Computed values

DFT-LDA run on W2NiCuAl4 [P4/mmm], Nb substituting for W (next to 8 Al and 4 Cu), 25% Nb finished: density of states within about 0.4 eV of the Fermi level = 0.727 states/eV per atom